Within r²SCAN+rVV10 shifted to the HSE06 gap, CsNaCdCl4 (P21/m) is found to have a refractive index along the b axis at 589 nm of 1.65, a refractive index at 589 nm for light polarized at 11° to a of 1.67 and a RI at 589 nm (27° from the c axis) of 1.69. Within r²SCAN shifted to the HSE06 gap, hafnium oxide (C2/m) is found to have a refractive index along the b axis at 589 nm of 1.90, a refractive index at 589 nm for light polarized at 4° to a of 1.91 and a refractive index at 589 nm for light polarized nearly perpendicular to the ab plane of 1.96. Experiment gives HfO2 (phase not stated) a refractive index of 1.95 (infrared). Within r²SCAN shifted to the HSE06 gap, SrYGa3O7 (Cmm2) is found to have a n (E ∥ a, λ = 589 nm) of 1.81, a refractive index along the b axis at 589 nm of 1.79 and a refractive index for 589 nm light polarised parallel to the c-axis of 1.84. C2H8Br3CuNO (P-1) was studied in r²SCAN+rVV10 shifted to the HSE06 gap, where its principal refractive index at 589 nm (31° from b) equals 1.70, its refractive index at 589 nm for light polarized at 54° to a equals 2.08 and its RI at 589 nm (35° from the c axis) equals 2.27.